DFT results

Formula	Symmetry	System	expt.	Functional	Remark	Calculated band gap [eV]
HoOF	R-3m	-	-	HSEsol	-	6.1
Pd2Sn3	P63/mmc	(0001) surface, 13.0 Å film	-	r2SCAN+SOC	-	0.0
L12 PuPd3	Pm-3m	-	band gap 0 eV (AuCu3 type, a metal, no gap)	PBEsol	-	0.0
(100) intermetallic FeCo4 surface	I4/m	9.4 Å film	-	r2SCAN	-	0.0
iron rhodium selenide FeRhSe2	P-4m2	freestanding sheet, 2 layers	-	rev-vdW-DF2	-	0.0
strontium magnesium arsenide SrMg2As2	P-3m1	(11-20) facet, 17.6 Å film	-	TASK	-	2.6
(010) InAl4As3Sb2 surface	Imm2	8.4 Å film	-	HSE06	-	1.4
intermetallic Sc2PtPdGa4	-	film, in (010) orientation,, about 8 Å thick (on the ordered crystal's own axes), with Sn for the outermost Ga	-	HSE06	-	0.0
Nb2V2C3	C2/m	(001) surface, 14.9 Å film	-	HSE06	-	0.0
(100) intermetallic VIr8Ni2 surface	C2/m	13.0 Å film	-	r2SCAN	-	0.0
neptunium bromide NpBr3	P6_3/m	(0001) facet, 4.4 Å film	-	PBEsol+SOC	doubtful: the gap is so narrow that the bands may be crossed or inverted	0.1
(100) SrCuAsF surface	P4/nmm	10.2 Å film	-	HSE06	-	0.0
(100) Rh2O3(II)-type Ga2O3 surface	-	14.7 Å film	bulk Ga2O3 (β, C2/m): optical gap 4.7 eV (single crystal, (100) face, UV transmission)	HISS	-	5.1
intermetallic Ni3Al	Pmmn	-	Ni3Al (Cu3Au type, Pm-3m): band gap 0 eV (a metal, no gap)	HSE06	-	0.0
Li2AgAsSe4	I-42m	-	-	DD-RSH-CAM	-	1.8
Nb3W2Mo4	P-3m1	(10-10) surface, 3.9 Å film	-	HSE06	-	0.0
intermetallic LaSc5Zn4	-	film, in (101) orientation,, about 10 Å thick (on the ordered crystal's own axes), with Zr for the outermost Sc	-	HISS	-	0.0
indium aluminum arsenide In5AlAs6	P31m	(10-10) facet, 12.7 Å film	-	mTASK	-	1.9
aluminum vanadium oxide Al2V2O7	C2/c	(001) facet, 14.5 Å film	-	HISS	-	2.9
barium aluminum telluride BaAl2Te4	P4/nbm	(101) facet, 13.1 Å film	-	WC	-	1.9
intermetallic BaZn2InSn	-	film, in (100) orientation,, about 9 Å thick (on the ordered crystal's own axes), with Ga for the outermost In	-	HSE06	-	0.0
scandium telluride Sc2Te3	Fddd	-	-	HSEsol	-	0.6
barium boride BaB6	Pm-3m	(311) facet, 5.1 Å film	-	HSE12s	-	0.3
calcium gallium germanide Ca3Ga2Ge2	Immm	(100) facet, 10.1 Å film	-	HSE06	-	0.0